the reaction Ru(cymene)(tmm)* → Ru(cyclo[C(C(CH3)2)CHCHC(CH3)CHCH])(tmm)* + H* on Ru(0001) precovered with 5.0 O per nm² (1.59 nm² cell, cymene: p-cymene, tmm: trimethylenemethane) was studied in harmonic transition-state theory on r2SCAN+rVV10//rev-vdW-DF2 (remark: the same calculation in rev-vdW-DF2 missed its lab check on clean surfaces' barriers; any barrier to entering the layer is left out; may be too fast, as any rise to the separated fragments isn't counted), where its log10 of the unblocked reaction probability per gas-surface encounter at 300 °C (no blocking by the layer) equals 0.0. Within harmonic transition-state theory on RPBE//rev-vdW-DF2, AlH3(N(CH3)3)* → AlH2(N(CH3)3)* + H* on Rh(111) precovered with 6.0 Cl per nm² (A = 1.01 nm²) (remark: the saddle has no imaginary mode on a rigid slab; the saddle is mainly another motion than the bond's breaking; may be too fast, as any rise to the separated fragments isn't counted) is found to have a log10 of the unblocked reaction probability per gas-surface encounter at 300 °C (no blocking by the layer) of 0.0. Within harmonic transition-state theory on rev-vdW-DF2, the reaction MoCp2Cl2* → MoCpCl2* + (Cp)* on Mo(110) precovered with 1.7 (Cp) per nm² (A = 1.75 nm²) (remark: this method missed its lab check on clean surfaces' barriers; the path may rise further; any barrier to entering the layer is left out; only an estimate, as no saddle converged; may be too fast, as any rise to the separated fragments isn't counted) is found to have a log10 of the unblocked reaction probability per gas-surface encounter at 300 °C (no blocking by the layer) of 0.0. Within harmonic transition-state theory on rev-vdW-DF2, the elementary step Ir(CH2CHCH2)3* → Ir(CH2CHCH2)2* + CH2CHCH2* over Ir(111) in the presence of 3.7 preadsorbed NH species per nm² (A = 1.61 nm²) (remark: this method missed its lab check on clean surfaces' barriers; counts from the reactant's rearranged layer; the top may be too high, as its layer is in a higher form than the reactant's; the search may have missed a lower arrangement of the layer; any barrier to entering the layer is left out; DFT didn't follow the whole path; the saddle is mainly another motion than the bond's breaking; may be too fast, as any rise to the separated fragments isn't counted) is found to have a log10 of the unblocked reaction probability per gas-surface encounter at 300 °C (no blocking by the layer) of -5.3.